Simulation summary

(101) BO<sub>6</sub>Sc<sub>3</sub> surface (Pnma) | r2SCAN+rVV10 | surface energy: 1.70 J/m^2
(010) AsBeGeP surface (Cc), sites: 1 | RPA, on RPBE's structures | CO adsorption energy E<sub>ads</sub> calculated within the random-phase approximation (RPA): -0.45 eV